Simulation summary

Within one-shot HSE06 on r2SCAN+rVV10 orbitals and geometries, a free-standing HfO₂ slab (parent phase: monoclinic P21/c, orientation: (011), cation layers: 3) (bare) (remark: not checked against measurements; the k-mesh can miss a band edge) is found to have an E_vac − E_CBM(bulk) at the surface with the higher vacuum level of 2.19 eV and a bulk-based EA of the surface with the lower E_vac of 1.53 eV.